Calculated properties

Task: estimate the r2SCAN result for Ba3Nb5O15 (P4/mbm).
Answer: volumetric mass density 5.82 g/cc, energy relative to competing phases 1 meV per atom, cohesive energy Ec 6.64 eV per atom and electronic DOS g(EF) 0.11 per eV per atom